Simulation summary

r2SCAN predicts that PdIrLa2C (P4/mmm, No. 123) has an average Bader volume of La of 21.7 Å³, an average Bader volume of Ir of 25.1 Å³, an average Bader volume of Pd of 29.1 Å³ and an average Bader volume of C of 11.6 Å³.